AlW2Si3(110) surface (space group #99), t_film = 6.9 Å
functional: GGA-PBE
work function: 4.32 eV

VTa4C5(010) surface (space group #71), t_film = 6.6 Å
functional: GGA-PBE
work function: 3.75 eV

CuNiO4(110) surface (space group #74), t_film = 4.0 Å
functional: GGA-PBE
work function: 6.60 eV

IrCoGeSi (space group P21), (001) surface, 14.1 Å film
functional: GGA-PBEsol
work function: 4.80 eV

NbZrC2(11-20) surface (space group #166), t_film = 8.0 Å
functional: r²SCAN
work function: 3.42 eV

NiPtGe2(010) surface (space group #26), t_film = 6.1 Å
functional: r2SCAN+rVV10
work function: 4.83 eV

GeSSe, two-dimensional crystal
functional: GGA-PBE
remark: doubtful
work function: 5.79 eV

TiWS2Se2 (space group #8), two-dimensional crystal, 2 layers thick
functional: DFT-LDA
work function: 5.98 eV

SnNbS4 (space group #10), two-dimensional crystal, 2 layers thick
functional: PBE+D3(BJ)
work function: 5.69 eV

CoPtGeSi (space group Pmn21), (100) surface, 5.2 Å film
functional: r²SCAN
work function: 4.82 eV

PtCoSi2(010) surface (space group #26), t_film = 17.7 Å
functional: GGA-PBEsol
work function: 4.79 eV

Ru2TaTi(110) surface (space group #123), t_film = 4.3 Å
functional: DFT-LDA
work function: 4.59 eV

ordered W0.6Mo0.4Si2(010) surface (space group #69), t_film = 7.8 Å
functional: r²SCAN
work function: 4.59 eV

Ga13C2, slab cut parallel to the (0001) plane, about 12 Å thick, with tin in place of the outermost gallium
functional: GGA-PBEsol
work function: 4.77 eV

NbTiHfN3(010) surface (space group #44), t_film = 6.5 Å
functional: GGA-PBEsol
work function: 2.63 eV

Mo, (111) film, about 8 Å thick, with Nb for the outermost Mo
functional: AM05
work function: 3.51 eV

niobium disulfide (NbS2), two-dimensional crystal
functional: GGA-PBEsol
work function: 6.09 eV

WTiN(11-20) surface (space group #156), t_film = 7.5 Å
functional: GGA-PBEsol
work function: 3.69 eV

ordered Ga0.5Al0.5(10-10) surface (space group #166), t_film = 8.4 Å
functional: PBE+D3
work function: 4.09 eV

titanium nitride (TiN), (110) surface plane, t_film = 7.5 Å
functional: GGA-PBE
work function: 3.08 eV
experimental value: TiN (Fm-3m): work function 3.74 eV (approximate value)

dhcp potassium(10-10) surface (space group #194), t_film = 4.1 Å
functional: r²SCAN
work function: 2.32 eV
experimental value: K (Im-3m): work function 2.2 eV (approximate value, photoelectric)

Ta3Ge4Si2(001) surface (space group #5), t_film = 6.7 Å
functional: GGA-PBEsol
work function: 4.34 eV

NiCoSi2(010) surface (space group #26), t_film = 11.5 Å
functional: GGA-PBEsol
work function: 4.27 eV

zirconium disilicide (ZrSi2) (space group #63), (001) surface plane, t_film = 9.2 Å
functional: r²SCAN
work function: 4.37 eV
experimental value: ZrSi2 (Cmcm): work function 3.95 eV

FeCrV2(110) surface (space group #123), t_film = 4.0 Å
functional: GGA-PBEsol
remark: doubtful
work function: 4.65 eV

ordered Hf0.5Ti0.5Ge(010) surface (space group #38), t_film = 5.7 Å
functional: MS2
work function: 4.11 eV

NiPt2Fe(110) surface (space group #47), t_film = 8.6 Å
functional: GGA-PBEsol
work function: 5.32 eV

InPd2Lu2, slab cut parallel to the (100) plane, ~8 Å thick, indexed on the ordered crystal's axes, outermost Lu replaced by Sc
functional: DFT-LDA
work function: 3.62 eV

SnHfSe2Te2 (space group #6), two-dimensional crystal, 1 monolayer
functional: optB88-vdW
remark: doubtful
work function: 5.29 eV

tetragonal tungsten disilicide(101) surface (space group #139), t_film = 12.0 Å
functional: GGA-PBE
work function: 5.03 eV
experimental value: WSi2 (I4/mmm): work function 4.62 eV

Cd3Ca, slab cut parallel to the (111) plane, about 13 Å thick, with lanthanum in place of the outermost calcium
functional: GGA-PBEsol
work function: 2.98 eV

ordered Hf0.25Zr0.75(0001) surface (space group #194), t_film = 5.1 Å
functional: GGA-PBEsol
work function: 4.18 eV